{"formula": "Cu6BeAl", "sg": "Fm-3m", "xc": "r²SCAN", "atomic volume [Å3/atom]": 11.4}
{"formula": "NbMoSi2N5", "sg": "P3m1", "xc": "r²SCAN", "modulus of elasticity in shear [GPa]": 65, "E [GPa]": 163}
{"formula": "LiTl2ZnScTe4", "sg": "R3m", "xc": "r²SCAN", "density [g/cm³]": 6.31, "cohesive energy [eV/atom]": 3.09}
{"formula": "Ba2SrC6F5", "sg": "P3m1", "xc": "r²SCAN", "spectral width of the transparent region above the lowest plasmon frequency [eV]": 1.61, "hyperbolic bandwidth [eV]": 1.85, "chroma in the L*a*b* color space": 72, "lightness L*": 56, "a*": 40, "b* value": 60}
{"formula": "TlPO3", "sg": "P-42_1c", "xc": "r²SCAN", "formation energy per atom [eV/atom]": -1.97}
{"formula": "SrAuAl4", "sg": "Cmcm", "case": "(021) surface", "xc": "r²SCAN", "surface energy per unit area [J m-2]": 0.94}
{"formula": "MgZnS2", "sg": "P-4m2", "xc": "r²SCAN", "ε∞ (r2SCAN)": 4.54}
{"formula": "NdAl2C2", "sg": "P-3m1", "xc": "r²SCAN", "remark": "4f moments left out", "net magnetic moment μ [Bohr magnetons per atom]": 0.00}
{"formula": "TaW2", "sg": "I4/mmm", "xc": "r²SCAN", "formation energy per atom [eV/atom]": -0.12}
{"formula": "SrNiCo2O6", "sg": "Cmcm", "xc": "r2SCAN+U", "net magnetic moment μ [Bohr magnetons per atom]": 0.00}
{"formula": "monoclinic Ga2S3", "sg": "Cc", "case": "bands: hse06, direction: fastest, kelvin: 600, field: 100, length: 50", "xc": "ensemble Monte Carlo (on r2SCAN's valleys corrected by HSE06)", "average electron transit velocity for the first 50 nm traveled in a 100 kV/cm field at 600 K [10⁷ cm/s]": 0.88, "electron drift mobility in the field direction from Monte Carlo simulation at 600 K [cm²/Vs]": 120}
{"formula": "Li2BaY2Sc2Te6", "sg": "R-3m", "xc": "r2SCAN, from the optical spectrum", "plasma frequency of the Drude term [eV]": 2.64}